Calculated properties

F diffusion along the coincidence interface of Ir(111) with O-terminated α-quartz SiO2(0001), matched at 13:4 surface cells, rotated by 13.9°, SiO2 strained by -0.4% and -0.4% by DFT (PBEsol) (remark: the same calculation in r2SCAN missed its lab check; an idealized interface) → substitutional fluorine energy relative to the most stable fluorine state there 0.55 eV, ΔE(F_Ir–V_Ir) vs. the lowest-energy F configuration there 0.36 eV